| Formula | Case | Method | d_min(Ge_ads-Cu_surf) [angstrom] | d_min(O_ads-Cu_surf) [angstrom] | Largest-magnitude change in Ge-N bond length on adsorption (signed) [angstrom] | Largest-magnitude change in Ge-O bond length on adsorption (signed) [angstrom] | Largest-magnitude change in C-H bond length on adsorption (signed) [angstrom] |
|---|---|---|---|---|---|---|---|
| bis(1-dimethylamino-2-methyl-2-propoxo)germanium adsorbed on bare Cu(111) | 0.67 intact molecules per nm² | r²SCAN+rVV10 | 2.33 | 2.31 | -0.123 | -0.066 | 0.031 |